{"formula": "Al7BN8", "sg": "Cm, no. 8", "case": "Sn_Al, Wyckoff site 4b, x = 0.34, y = 0.24, z = 0.17", "xc": "DD-RSH-CAM", "(+1/0) donor level above the valence band [eV]": 4.42, "(+1/0) donor level below the conduction band [eV]": 1.55, "(0/-1) acceptor level above the valence band [eV]": 4.55, "(0/-1) acceptor level below the conduction band [eV]": 1.41}